First-principles data

* cubic Sc2O3 (space group Ia-3), vacancy of Sc next to interstitial H, in its lowest form at each charge: DD-r²SCAN (remark: the pair may not be bound; its two charges lie on unlike sites or axes; not checked against measurements) (4-/2-) charge transition level above the VBM 5.77 eV, pressure dependence of the (-2/-4) level above E<sub>V</sub>, d(E<sub>T</sub> − E<sub>V</sub>)/dP 34 meV/GPa, pressure coefficient of E<sub>C</sub> − ε(-2/-4) -26 meV/GPa